First-principles data

When NdRuBr in P$\bar{3}$m1, #164 is calculated with vdW-DF-cx (remark: 4f moments left out), the total magnetic moment per atom is 0.0 μ_B/atom. When Ta$_{4}$BeGa in P4/mcc, #124 is calculated with r²SCAN, the total magnetic moment per atom is 0.0 μ_B/atom. We ran r²SCAN on Ti$_{2}$VPd in P4/mmm, #123 and found that its total magnetic moment per atom is 0.0 μ_B/atom. We ran r²SCAN on Ta2AlC MAX phase in P63/mmc and found that its total magnetic moment per atom is 0.0 μ_B/atom. When Cd$_{2}$OS in Pna2$_{1}$, #33 is calculated with r2SCAN+U, the total magnetic moment per atom is 0.0 μ_B/atom. When LiIr$_{3}$ in Imm2, #44 is calculated with r²SCAN, the total magnetic moment per atom is 0.0 μ_B/atom. In the lab, MnB (Pnma) shows a saturation moment per atom of 0.96 μB (0 K). We ran r²SCAN on FeB-type manganese monoboride in Pnma, #62 and found that its total magnetic moment per atom is 1.0 μ_B/atom. When CsCl-type IrGa in Pm-3m is calculated with r²SCAN, the total magnetic moment per atom is 0.0 μ_B/atom. We ran r²SCAN on InGeTe in R$\bar{3}$m, #166 and found that its total magnetic moment per atom is 0.0 μ_B/atom. When Mg5Te4S in Immm is calculated with r²SCAN, the total magnetic moment per atom is 0.0 μ_B/atom. We ran r²SCAN on SiPN$_{3}$ in Pmn2$_{1}$, #31 and found that its total magnetic moment per atom is 0.0 μ_B/atom. When C$_{7}$H$_{2}$N$_{2}$S$_{2}$F$_{3}$ in P$\bar{1}$, #2 is calculated with HSE06+D3, the total magnetic moment per atom is 0.0 μ_B/atom. When Ge$_{3}$Te$_{4}$ in P$\bar{3}$m1, #164 is calculated with r2SCAN+rVV10, the total magnetic moment per atom is 0.0 μ_B/atom. When ordered Mg$_{0.25}$Hg$_{0.25}$Zn$_{0.5}$Se in I$\bar{4}$2m, #121 is calculated with r²SCAN, the total magnetic moment per atom is 0.0 μ_B/atom. When Zr$_{5}$Bi in R32, #155 is calculated with r²SCAN, the total magnetic moment per atom is 0.0 μ_B/atom. When molybdenum sulfide selenide (MoSeS) in P$\bar{3}$m1, #164 is calculated with r2SCAN+rVV10, the total magnetic moment per atom is 0.0 μ_B/atom.